First-principles data

- cubic Ru₄CrTa₃ [Im3̄m]: PBEsol+SOC calculated band gap Eg 0.00 eV
- monoclinic ordered LaAlSe₁.₅S₀.₅ [Pm]: HSE06 ⟨dNN⟩ for Se 2.552 Å, ⟨dNN⟩ for S 2.657 Å
- ScSb3Se2Te4 [R3m]: rVV10 formation enthalpy -0.46 eV per atom
- orthorhombic ordered Sc₀.₂₅Al₀.₇₅N [Amm2], -1.6% uniaxial strain parallel to [010]: r2SCAN energy relative to the unstrained structure 2.251 meV atom⁻¹, axial stress under uniaxial loading (tensile positive) -3.909 GPa
- CaLa2ZrO6 [R3]: r2SCAN c33 126.1 GPa, c44 56.12 GPa, VRH Poisson's ratio 0.283, polycrystalline longitudinal sound velocity 5.821 km/s, transverse wave speed cT in a polycrystalline solid 3.201 km/s, elastic-constant Debye temperature TD 430.8 K
- cubic PdZnP [F4̄3m]: MACE-MPA-0 (machine-learned potential) polycrystalline longitudinal sound velocity 3.945 km/s, transverse wave speed cT in a polycrystalline solid 0.908 km/s, elastic-constant Debye temperature TD 121.8 K
- triclinic HgHCl [P1]: r²SCAN+D3(BJ) calculated band gap Eg 2.43 eV
- rhombohedral Ga₃InBP₅ [R3m]: MACE-MPA-0 (machine-learned potential) c44 32.54 GPa, VRH Poisson's ratio 0.296, empirical Vickers hardness estimate 5.440 GPa, polycrystalline longitudinal sound velocity 5.543 km/s, transverse wave speed cT in a polycrystalline solid 2.985 km/s, elastic-constant Debye temperature TD 364.8 K
- CaZn3SSe3 [P3m1]: HSE06 calculated lowest direct band-gap energy E_dir 2.497 eV
- monoclinic I₂Br [C2], uniaxial [010] strain of +3%, laterally clamped: r²SCAN+D3(BJ) calculated band gap Eg 1.41 eV
- KBeP [P63/mmc]: PBEsol bulk elastic modulus 48 GPa
- monoclinic AlGa₂AuSb₄ [C2/m]: PBEsol bulk elastic modulus 62 GPa
- tetragonal Li₄Pt₂Ba [I4/mmm]: mBEEF DOS within ~0.2 eV of EF 0.488 states/eV per atom
- tetragonal GaAgCa₂ [P4/mmm]: LDA (remark: doubtful) average electron speed at the Fermi level 5.530 10⁵ m/s
- trigonal TlKS [P3m1]: PBEsol+D3(BJ) formation enthalpy -0.89 eV per atom
- tetragonal CuPt₂W [P4/mmm]: PET-OMAD-S (machine-learned potential) (remark: without LO-TO splitting) top zone-centre optical mode 211 cm^-1